Crystal & Symmetry & Functional & Remark & Result \\
\hline
Li15Si4 & I-43d & r2SCAN & - & Li–Si nearest-neighbor distance 2.62 Å; minimum Li–Li interatomic distance 2.66 Å \\
Mn4GaGeC2 & P-6m2 & r2SCAN & - & N(E_F) 0.27 per eV per atom \\
Sc4Au5In & P4/mmm & r2SCAN & - & ρλ product along the least favorable axis 15.7 ×10⁻¹⁶ Ω m² \\
Fe3Ga & Pm-3n & r2SCAN & - & average volume of iron atoms by Bader partitioning 12.0 Å^3; average volume of gallium atoms by Bader partitioning 13.4 Å^3 \\
Ba3LaTa2O9 & P-3m1 & r2SCAN & metallic, and in good metals electrons carry most of the heat & B/G 2.23; longitudinal sound velocity v_L 5.37 km s⁻¹; transverse speed of sound 2.85 km s⁻¹; average sound speed v_avg 3.18 km s⁻¹; T_D 380 K; minimum lattice contribution to the thermal conductivity 0.99 W m-1 K-1 \\
Sr2AgIn3Al4 & P-4m2 & r2SCAN & - & Al 3p electron count per atom (filled states) 2.3; centre of gravity of the occupied Al 3p states with respect to the Fermi energy -2.92 eV \\
ZrIrAs & Imm2 & r2SCAN & - & average volume per atom 17 Å³ per atom \\
Cs2KNa2ReO6 & C2/m & r2SCAN & - & effective hole mass 5° away from the [101] direction 3.3 m0; hole effective mass along b 7.8 m0; effective hole mass 14° away from the [10−1] direction 39 m0 \\
Ba6P2NBr3 & C2/m & r2SCAN+rVV10 & - & energy separation between the two highest valence bands 0.00 eV \\
Ca2HfO4 & Pbca & r2SCAN & - & electron effective mass 0.96 m0 \\
Ca3Co4Sn4 & I-43m & r2SCAN & - & absolute value of the nuclear quadrupole coupling constant of cobalt 7.09 MHz; highest ν_NQR(Co) 1.52 MHz; main component V_zz of the EFG tensor at Sn -20.2 ×10²¹ V/m²; η_Q(Sn) 0.00 \\
La4Rh3Bi8 & P-4m2 & r2SCAN+rVV10 & - & Rh–Bi nearest-neighbor distance 2.66 Å; La–Rh nearest-neighbor distance 3.24 Å; minimum Bi–Bi interatomic distance 3.26 Å \\
Eu(OH)Br·2H2O & P4/nmm & r2SCAN+rVV10 & - & ΔE_f -1.5 eV/atom \\
ScCoIrB2 & I-4m2 & r2SCAN & - & wavelength at the reflectance minimum 740 nm; reflectance at the dip minimum 48 % \\
Ba4Au3 & R-3m & r2SCAN & - & ħω_p (intraband, unscreened) 2.78 eV; lowest of the three principal unscreened plasma energies 2.72 eV; first (lowest) plasmon energy 6.49 eV; −Re(ε)/Im(ε) at a wavelength of 633 nm 0.96; fraction of incident sunlight absorbed by an opaque specimen 44 %; T_vis of a 10 nm film 58 % \\
NbWMo2B4 & Amm2 & r2SCAN & - & ρλ product along the least favorable axis 10.9 ×10⁻¹⁶ Ω m² \\
Zn4(P2S6)3 & C2/m & r2SCAN+SOC & - & bandgap (r2SCAN, SOC included) 1.99 eV \\
SrCa2 & P-3m1 & r2SCAN & - & average volume of strontium atoms by Bader partitioning 40.3 Å^3; average volume of calcium atoms by Bader partitioning 50.9 Å^3 \\
La5Ni2Ge & I4/mcm & r2SCAN & - & real relative permittivity (n² − k²) at 633 nm -3.1; absorptive part ε_2 of the complex permittivity for 633 nm light 22 \\
Sc4Nb2Sn3N3 & C2/c & r2SCAN & - & average volume per atom 16 Å³ per atom \\
Ti12AuIn3 & P4/mmm & r2SCAN & - & ρλ product along the least favorable axis 52.5 ×10⁻¹⁶ Ω m²; transport spin polarization 38 % \\
W3MoTe4Se4 & P3m1 & r2SCAN+rVV10 & - & electron effective mass 0.47 m0 \\
NaCeSe2 & R-3m & r2SCAN+rVV10 & - & main component V_zz of the EFG tensor at Na 0.00 ×10²¹ V/m²; main component V_zz of the EFG tensor at Se 0.043 ×10²¹ V/m²; η_Q(Se) 0.00 \\
Ca3Ga2N4 & C2/m & r2SCAN & - & bulk modulus 109 GPa \\
RbFeTiS3 & Cmcm & r2SCAN & - & main component V_zz of the EFG tensor at Ti -1.71 ×10²¹ V/m²; η_Q(Ti) 0.63; absolute value of the nuclear quadrupole coupling constant of titanium 10.2 MHz; highest ν_NQR(Ti) 2.09 MHz \\
K3AgPb2O6 & C2/m & r2SCAN & - & energy separation between the two highest valence bands 0.12 eV \\
YFeAl2 & Cmcm & r2SCAN & - & imaginary part of the interband dielectric function at 3 eV 12; imaginary part of the interband dielectric function at 5 eV 8.5 \\
ordered Mg0.75Zn0.25In3 & P4/mmm & r2SCAN & - & average volume of magnesium atoms by Bader partitioning 8.5 Å^3; average volume of zinc atoms by Bader partitioning 20.0 Å^3; average volume of indium atoms by Bader partitioning 28.3 Å^3 \\
BaSrBiO4 & I4mm & r2SCAN & - & wavelength at the reflectance minimum 670 nm; reflectance at the dip minimum 5 % \\
YBiPuO2 & I4mm & r2SCAN & - & intraband plasma frequency 3.66 eV; v_F,rms 4.55 ×10⁵ m/s; interconnect figure of merit ρλ 24.4 ×10⁻¹⁶ Ω m²; minimum unscreened plasma frequency 0.58 eV; largest intraband plasma frequency 4.46 eV; ρλ product along the best axis 16.9 ×10⁻¹⁶ Ω m² \\
ScRhGa3 & Pm-3m & r2SCAN & - & Rh–Ga nearest-neighbor distance 2.60 Å; minimum Ga–Ga interatomic distance 2.70 Å; Sc–Ga nearest-neighbor distance 2.83 Å \\
C10H10Cl2N2 & P-1 & r2SCAN+rVV10 shifted to the HSE06 gap & - & n_∞ 1.76; electronic dielectric constant 3.11; n(589 nm) 1.81; Δn(λ → ∞) 0.421; refractive-index anisotropy at 589 nm 0.482; reciprocal dispersive power 22 \\